Computed values

Task: estimate the PBEsol result for Sn3GeC2 in I-4m2 (remark: doubtful: the cell and its end members may not have kept one structure).
Answer: enthalpy of mixing ΔH_mix from the I-4m2 end members Ge2C and Sn2C 51.93 meV atom⁻¹